Calculated properties

crystal, case, functional, remark, result
GaP (F-43m) with In on 3.12% of the Ga sites (7.7×10²⁰ cm⁻³), "periodic array of neutral dopants, at the undoped r2SCAN lattice, no spin-orbit coupling", TASK on r²SCAN geometries, not checked against measurements, free-carrier-to-dopant ratio n_free/N_dop (carriers in host bands) 0.00
"InP:Ga (F-43m, N_Ga = 3.1×10²⁰ cm⁻³, 1.56% of In sites)", "ordered neutral dopants, r2SCAN+rVV10 lattice parameters of the pristine host, spin-orbit coupling neglected", TASK on r²SCAN geometries, not checked against measurements, free-carrier-to-dopant ratio n_free/N_dop (carriers in host bands) 0.00
"GaSb:P (F-43m, N_P = 5.5×10²⁰ cm⁻³, 3.12% of Sb sites)", "ordered neutral dopants, r2SCAN+rVV10 lattice parameters of the pristine host, spin-orbit coupling neglected", r²SCAN, not checked against measurements, free-carrier-to-dopant ratio n_free/N_dop (carriers in host bands) 0.00
In2O3 (Ia-3) with Se on 2.08% of the O sites (9.5×10²⁰ cm⁻³), "periodic array of neutral dopants, at the undoped r2SCAN lattice, no spin-orbit coupling", HSE06 on r²SCAN geometries, not checked against measurements, free-carrier-to-dopant ratio n_free/N_dop (carriers in host bands) 0.00; calculated bandgap of the undoped material 2.587 eV
β-Ga2O3 (space group C2/m) doped with 6.3×10²⁰ cm⁻³ Pb substituting for 1.67% of the Ga, "periodically repeated neutral dopants, site with 6 O neighbors and point symmetry m, r2SCAN lattice constants of the pristine host, no SOC", LAK on r²SCAN geometries, "not checked against measurements; another form is close in energy, and other methods may prefer it; one dopant per cell can't show mixed charge states", free-carrier-to-dopant ratio n_free/N_dop (carriers in host bands) 0.00